First-principles data

Formula & Symmetry & System & Method & Remark & Fermi contact hyperfine coupling of ³⁹K [MHz] & b for ³⁹K (A∥ = a + 2b) [MHz] \\
\hline
alpha-quartz silicon(IV) oxide & #154 & complex of a K interstitial defect and substitutional B on the Si site, charge +1, spin 1/2, about C1 symmetry, nucleus: K with 7 O at 2.44 to 2.93 Å, part of the defect, 2.44 Å from the atom with the most spin & DD-PBE0 on HSE06 geometries & the isotropic part lacks core polarization & -1.71 & 0.10 \\